Calculated properties

Compound & Symmetry & System & Functional & Workfunction [eV] \\
\hline
LaCo2Ge & R-3m & (11-20) surface, 6.1 Å film & PBE & 3.46 \\
β-Sn3N4(10-10) & - & 7.6 Å film & PBEsol & 5.93 \\